Computed values

Calculations on Nb$_{3}$V(PO$_{4}$)$_{6}$ in P1, #1 with DFT-HSE06 yield a calculated energy gap of 2.70 eV.
Calculations on TlAgO(SeO$_{4}$) in C2/c, #15 with DFT-r2SCAN yield a m$_{e}$* (DOS) of 0.36 m_e, an effective conduction band density of states (300 K) of 5.5e+18 cm^-3, an energy offset of the second conduction band from the first of 3.11 eV, a hole effective mass of 7.0 m_e, an effective hole mass for density of states calculations of 9.0 m_e and a 300 K effective density of valence-band states N$_{V}$ of 6.8e+20 cm^-3.